Simulation summary

## LaCl3 surface with (10-10) orientation, top La atom (originally bonded to 8 Cl) carrying 2 Br (the surface has 2 Cl fewer), 1.96 nm² cell
r²SCAN+rVV10 results
Bader partial charge on the lanthanum atom: 2.11 e
Q_Bader(ligands, total): -1.33 e
outward movement of the La atom: 0.01 Å
minimum La-surface bond length: 2.90 Å
remaining back-bond count of the La atom to the surface: 6